Calculated properties

DD-RSH-CAM gives a K dopant on an Al site in AlSb [F-43m] a nearest-neighbour distance dNN of K (neighbour: Sb), charge 0 of 3.13 Å, an off-centre displacement of the K atom at charge 0 of 1.46 Å, a nearest-neighbour distance dNN of K (neighbour: Sb), charge -1 of 3.04 Å, an off-centre displacement of the K atom at charge -1 of 1.37 Å, a nearest-neighbour distance dNN of K (neighbour: Sb), charge -2 of 3.01 Å and an off-centre displacement of the K atom at charge -2 of 1.22 Å.